{"formula": "Mn6BGe2", "sg": "P-62m", "xc": "PBEsol+DMFT", "long-time d-shell moment in the paramagnet (maximum over sites) [μ_B]": 2.880, "maximum equal-time d-shell moment [μ_B]": 3.201}
{"formula": "Rh5Co", "sg": "P4/mmm", "case": "-3% uniaxial strain along [001]", "xc": "PBEsol+DMFT", "long-time d-shell moment in the paramagnet (maximum over sites) [μ_B]": 0.940, "maximum equal-time d-shell moment [μ_B]": 1.726, "ratio of the quasiparticle effective mass to the band mass": 1.686}
{"formula": "NbCo4Pt", "sg": "F-43m", "case": "+3% biaxial strain in the (001) plane, other dimensions held", "xc": "PBEsol+DMFT", "long-time d-shell moment in the paramagnet (maximum over sites) [μ_B]": 0.683, "maximum equal-time d-shell moment [μ_B]": 1.749, "ratio of the quasiparticle effective mass to the band mass": 1.964}
{"formula": "FeCo2Ge", "sg": "P4/mmm", "case": "-1.6% biaxial strain in the (001) plane", "xc": "PBEsol+DMFT", "long-time d-shell moment in the paramagnet (maximum over sites) [μ_B]": 2.419, "maximum equal-time d-shell moment [μ_B]": 2.652}
{"formula": "NbCoNiAl", "sg": "F-43m", "xc": "PBEsol+DMFT", "long-time d-shell moment in the paramagnet (maximum over sites) [μ_B]": 0.433, "maximum equal-time d-shell moment [μ_B]": 1.717, "ratio of the quasiparticle effective mass to the band mass": 1.517}
{"formula": "HfTiCoSi2", "sg": "I-4m2", "xc": "PBEsol+DMFT", "long-time d-shell moment in the paramagnet (maximum over sites) [μ_B]": 0.444, "maximum equal-time d-shell moment [μ_B]": 1.648, "ratio of the quasiparticle effective mass to the band mass": 1.386}
{"formula": "L12-ordered CoPt3", "case": "+2% biaxial strain in the (110) plane", "xc": "PBEsol+DMFT", "long-time d-shell moment in the paramagnet (maximum over sites) [μ_B]": 1.715, "maximum equal-time d-shell moment [μ_B]": 1.959, "ratio of the quasiparticle effective mass to the band mass": 3.506}
{"formula": "FePbGe", "sg": "Pbcm", "xc": "PBEsol+DMFT", "long-time d-shell moment in the paramagnet (maximum over sites) [μ_B]": 1.626, "maximum equal-time d-shell moment [μ_B]": 2.252, "ratio of the quasiparticle effective mass to the band mass": 4.046}
{"formula": "TaMoIr2Co4", "sg": "Amm2", "xc": "PBEsol+DMFT", "long-time d-shell moment in the paramagnet (maximum over sites) [μ_B]": 0.329, "maximum equal-time d-shell moment [μ_B]": 1.772, "ratio of the quasiparticle effective mass to the band mass": 1.517}
{"formula": "RbTiBr3", "sg": "P63/mmc", "case": "-2.4% biaxial strain in the (11-20) plane", "xc": "PBEsol+DMFT", "long-time d-shell moment in the paramagnet (maximum over sites) [μ_B]": 1.322, "maximum equal-time d-shell moment [μ_B]": 1.823, "ratio of the quasiparticle effective mass to the band mass": 3.422}
{"formula": "HfFe2Sn3", "sg": "Cmmm", "xc": "PBEsol+DMFT", "long-time d-shell moment in the paramagnet (maximum over sites) [μ_B]": 0.564, "maximum equal-time d-shell moment [μ_B]": 1.839, "ratio of the quasiparticle effective mass to the band mass": 1.577}
{"formula": "HfZr2VS8", "sg": "C222", "xc": "PBEsol+DMFT", "long-time d-shell moment in the paramagnet (maximum over sites) [μ_B]": 1.057, "maximum equal-time d-shell moment [μ_B]": 1.940, "ratio of the quasiparticle effective mass to the band mass": 1.819}